Calculated properties

In3GaP4 in Amm2 by DFT-LDA (remark: doubtful: it includes the strain energy of another functional's geometry) -> energy relative to the composition-weighted average of GaP and InP in their P42/mnm forms 19.42 meV per atom